DFT results

hydrogen-passivated Ge(100)-2×1 surface with one hydrogen atom on each dimer atom, etch step (*Ge)2(*GeH)Ge(NH2) + HF(g) → (*Ge)2GeF(NH2) + *GeH2 (HF breaking the Ge-Ge dimer bond), 1.28 nm² slab model | r²SCAN+rVV10 | equilibrium length of the product's new Ge-F bond 1.78 Å | equilibrium length of the product's new Ge-H bond 1.52 Å